Q: What does PET-OMat-S (machine-learned potential) give for the (010) face of MnP-type palladium monosilicide (slab thickness = 6.9 Å)?
A: The specific surface energy is 1.20 J m⁻².

Q: What does MACE-MPA-0 (machine-learned potential) give for the (010) surface of Hf2NbTi2C5 [Imm2] (4.5 Å film)?
A: The specific surface energy is 1.99 J m⁻².